First-principles data

Formula  Case  Theory  Remark  Change in electron barrier height on polarisation reversal (pointing away from the electrode minus towards it) [eV]
(0001)-oriented wurtzite Al0.67Sc0.33N between short-circuited titanium-terminated TiN(111) electrodes  8 cation planes thick, ordered alloy with zigzag chains of the rarer cation, rock-salt TiN strained to fit the film, abrupt single-domain model, with 1 N removed and 1 O added for each outermost cation at its top interface, at the bottom electrode  TASK on r2SCAN+rVV10 geometries  the same calculation in r2SCAN+rVV10 missed its lab check; the electrode is strained by up to 5.6%; a band edge is near the Fermi level in r2SCAN+rVV10, so carriers may spill into the film; includes any change in the interface's bonding  -1.44
parallel-plate capacitor of wurtzite-type Al0.67Sc0.33N(0001) with both Mo(110) plates grounded  8 cation planes thick, ordered alloy with zigzag chains of the rarer cation, bcc Mo strained to fit the film, abrupt single-domain model, with 1 N removed and 1 O added for each outermost cation at its top interface, at the top electrode  PBEsol with a finer k-mesh on r2SCAN+rVV10 geometries  the same calculation in r2SCAN+rVV10 missed its lab check; includes any change in the interface's bonding  0.10